Crystal; System; Functional; Remark; Result
non-crystalline In-Zn oxide of metal composition In:Zn = 1:5; "Zn atom (bonded to 4 O; to 5 O without the defect; 4.00 Å from the defect) at an O vacancy holding two H (charge 0; as two H on metals; the missing O was bonded to 4 Zn; nearest metals Zn at 1.7 Å, Zn at 2.0 Å, Zn at 2.1 Å, Zn at 2.6 Å and In at 3.1 Å)"; LAK on r²SCAN geometries; "such values missed their lab check; a learned potential made the glass"; quadrupole coupling C_Q of ⁶⁷Zn -10.3 MHz
non-crystalline In-Zn oxide of metal composition In:Zn = 1:2; "Zn atom (bonded to 4 O; 3.44 Å from the defect) at interstitial H (charge -1; as a hydroxyl; nearest metals In at 2.4 Å, Zn at 2.5 Å, Zn at 2.5 Å, In at 2.6 Å and Zn at 3.4 Å)"; r2SCAN meta-GGA; "such values missed their lab check; a learned potential made the glass; it may ionize in a larger cell; metals trap two of the electrons, and in HSE06 such forms are almost never as stable as charge +1"; "quadrupole coupling C_Q of ⁶⁷Zn 13.9 MHz; field-gradient asymmetry η 0.63"